First-principles data

1. Nb2WCN2 (space group P3m1), neutral vacancy on the C sublattice (V_C), 24-site supercell, all Δμ = 0 relative to the elemental phases: DFT (PBE) ΔEf 3.11 eV
2. L10 CoPt (space group P4/mmm), (101) surface, 10.9 Å film: DFT (PBE) surface formation energy 1.69 J m⁻²
3. Y3BiO4SeS (space group Amm2): MACE-MPA-0 (machine-learned potential) E_f -2.62 eV atom⁻¹
4. moncheite (platinum ditelluride), (10-10) surface, 10.5 Å slab: DFT (PBEsol) surface formation energy 0.67 J m⁻²
5. Fe2CoPd (space group P4/mmm): DFT (PBE) cell parameter a 2.742 Å, length of lattice vector c 6.750 Å, volumetric mass density 9.062 g cm⁻³, mean nearest-neighbour (NN) spacing 2.516 Å, smallest interatomic separation 2.457 Å
6. ordered HgS0.5Te0.5 (space group R3m), Te-site Se (Se_Te), substitution level 1/7: DFT (PBE) substitutional energy -0.23 eV
7. CaPbHf2O6 (space group Pmm2): DFT (PBEsol) volumetric mass density 8.320 g cm⁻³, mean nearest-neighbour (NN) spacing 2.113 Å, cell parameter a 4.069 Å, cell length b 8.165 Å, length of lattice vector c 4.207 Å, average bond length from Hf to its 5 closest atoms 2.046 Å
8. pyrite iridium ditelluride, (001) surface, 13.1 Å slab: DFT (PBE) electronic DOS in a window of about ±0.2 eV centered on the Fermi energy 0.455 states/eV per atom
9. GeCSi6 (space group Pm): PET-OMAD-S (machine-learned potential) ΔE_mix vs. P2/m GeSi3 and P2/m CSi3 16.70 meV/atom
10. ordered SnSSe0.5Te0.5 (space group P3m1), neutral Se-on-S antisite defect (Se_S) (site 1 of 4), 36-atom supercell: DFT-LDA electronic DOS in a window of about ±0.4 eV centered on the Fermi energy 0.269 states/eV per atom
11. manganese(II) selenite (space group Pnma), (100) surface, 6.0 Å slab: HSE06 hybrid DFT (remark: not the ground state) highest spin magnetic moment among all atomic sites 4.574 Bohr magnetons
12. PbSi2Ge3 (space group Imm2): DFT (PBEsol) electronic DOS in a window of about ±0.2 eV centered on the Fermi energy 0.078 states/eV per atom
13. CoPd (space group P63/mmc), (10-10) surface, 9.2 Å slab: DFT (PBEsol) mean nearest-neighbour (NN) spacing 2.506 Å, height difference between the highest and lowest nuclei in the film 8.318 Å, smallest interatomic separation 2.455 Å
14. ordered InAl0.5Ga0.5O3 (space group R3), neutral Ga-on-In antisite defect (Ga_In) (site 1 of 2), 40-site supercell, all Δμ = 0 relative to the elemental phases: PBEsol+D3 (remark: doubtful: it includes the strain energy of another functional's geometry) ΔEf -0.56 eV
15. ordered Zr0.5Ti0.5Si (space group Pmn21): DFT (PBE) cell parameter a 3.727 Å, cell length b 6.772 Å, length of lattice vector c 5.183 Å, volumetric mass density 4.957 g cm⁻³, mean nearest-neighbour (NN) spacing 2.545 Å, smallest interatomic separation 2.442 Å
16. W2Mo5 (space group C2/m): MACE-MPA-0 (machine-learned potential) lowest optical phonon frequency at Γ (imaginary shown as negative) 141.9 1/cm